We ran r²SCAN+SOC + Boltzmann transport with a constant mean free path on Lu7Pd2Te2 [#44] (crystal structure from r2SCAN, cell edges a, c, b in order of increasing length) (remark: not checked against measurements) and found that its [ρ(B) − ρ(0)]/ρ(0) (orbital, B ⊥ J, mean of three axes, Bλ = 100 T nm) is 2.3 %, its [ρ(B) − ρ(0)]/ρ(0) (orbital, B ⊥ J, mean of three axes, Bλ = 1000 T nm) is 82 %, its relative resistivity change from orbital motion in a longitudinal magnetic field, averaged over three axes at Bℓ = 100 T nm is 1.2 % and its relative resistivity change from orbital motion in a longitudinal magnetic field, averaged over three axes at Bℓ = 1000 T nm is 35 %.